Computed values

rev-vdW-DF2 gives Ni(CH3C(CH2)CH3)Cl adsorbed on Al/Ni-terminated NiAl(110) a shortest bond from adsorbate Ni to surface Al of 2.41 Å, a shortest bond from adsorbate Ni to surface Ni of 2.48 Å, a shortest bond from adsorbate Cl to surface Al of 2.31 Å, a longest Ni-C bond length within the adsorbate of 2.04 Å, a longest C-C bond length within the adsorbate of 1.51 Å and a Ni-Cl bond length within the adsorbate of 2.28 Å.